DFT results

* Ba₂CuS₃ (Immm): optB88-vdW DOS near E_F (about ±0.2 eV) 0.125 states/eV per atom
* Heusler MnCo₂Si, -0.5% (001) biaxial strain: DFT-r2SCAN DOS near E_F (about ±0.2 eV) 0.278 states/eV per atom, average electron speed at the Fermi level 5.663 10⁵ m/s, spin polarization P close to the Fermi level 99.21 %, largest atomic spin magnetic moment 3.142 μB, strain energy E_s 0.553 meV atom⁻¹, mean in-plane normal stress in the tension-positive convention -1.686 GPa; vs experiment: unstrained MnCo2Si (L21, Fm-3m): ordered moment 3.6 μB (for Mn)
* Fe₃Zn (P6̄m2): HSE12 DOS near E_F (about ±0.2 eV) 0.475 states/eV per atom, average electron speed at the Fermi level 4.189 10⁵ m/s
* MnFeB2 (Amm2), +4.5% biaxial strain in the (001) plane, other dimensions held: DFT-r2SCAN DOS near E_F (about ±0.2 eV) 0.303 states/eV per atom, average electron speed at the Fermi level 4.212 10⁵ m/s, spin polarization P close to the Fermi level -8.35 %, largest atomic spin magnetic moment 2.777 μB, strain energy E_s 56.19 meV atom⁻¹, mean in-plane normal stress in the tension-positive convention 21.92 GPa
* τ-MnAl (P4/mmm), -0.8% (110) biaxial strain: DFT-PBEsol DOS near E_F (about ±0.2 eV) 0.541 states/eV per atom, average electron speed at the Fermi level 4.606 10⁵ m/s, spin polarization P close to the Fermi level -39.43 %, largest atomic spin magnetic moment 2.287 μB, strain energy E_s 1.231 meV atom⁻¹, mean in-plane normal stress in the tension-positive convention -1.834 GPa; vs experiment: unstrained MnAl (τ, P4/mmm): ordered moment 1.94 μB (for Mn)
* La₂TiNbGe₂ (P4̄m2): DFT-HSE06 DOS near E_F (about ±0.2 eV) 0.562 states/eV per atom
* HfTa3C2N2 (P3m1): DFT-r2SCAN DOS near E_F (about ±0.2 eV) 0.371 states/eV per atom
* Hf₂CN (P4/nmm): LAK DOS near E_F (about ±0.2 eV) 0.183 states/eV per atom